Within DFT-r2SCAN, tetragonal TaNbVRu (space group P4mm, no. 99) is found to have a states at Fermi level with spin-orbit coupling of 0.48 per eV per atom and a cohesive energy with spin-orbit coupling of 6.46 eV/atom.